Calculated properties

We ran DFT (PBEsol) on Ti2Mo2CN (Imm2) and found that its compression modulus is 214 GPa.
We ran PET-MAD-S 1.6 (machine-learned potential) on tetragonal MoLu2O6 (I-42m, no. 121) and found that its compression modulus is 134 GPa.
When Sr2IrRhN2 (Pmmm) is calculated with PET-OMat-S (machine-learned potential), the compression modulus is 103 GPa.
When orthorhombic ZnSrBaAs2 (Cmc21, no. 36) is calculated with PET-OMat-S (machine-learned potential), the compression modulus is 38 GPa.